First-principles data

PBEsol gives the solute element In at the (111)-oriented free surface of Cu in Fm-3m, no. 225 (unreconstructed stepped (332) slab, type-B close-packed step edge with a triangular microfacet, terraces 11.7 Å across, terrace-adsorbed In in the fcc hollow position, 7.6 Å of step per adatom) (remark: not checked against measurements; on a coarse k-mesh) a relative energy ΔE with respect to the preferred terrace adatom site of 0.00 eV.